Computed values

According to r2SCAN meta-GGA, NbMn2Ga5 (space group P4/mmm, no. 123) has a bulk modulus of 119 GPa.

At the r2SCAN meta-GGA level, Cr5S6 (space group C2/m, no. 12) shows a bulk modulus of 82 GPa.

At the r2SCAN meta-GGA level, fluorite-type PtAl2 shows a bulk modulus of 143 GPa.

At the r2SCAN+rVV10 level, TiRhAs (space group Pnma, no. 62) shows a bulk modulus of 200 GPa.

At the r2SCAN meta-GGA level, DyMnSi (space group P4/nmm, no. 129) shows a bulk modulus of 87 GPa.

According to r2SCAN+U, CeMnCl6 (space group P2/c, no. 13) has a bulk modulus of 19 GPa.

According to r2SCAN meta-GGA, NaCaGd2Y3O5Br2Cl4 (space group Cm, no. 8) has a bulk modulus of 32 GPa.

At the r2SCAN meta-GGA level, Ag2TcBr6 (space group P-31m, no. 162) shows a bulk modulus of 41 GPa.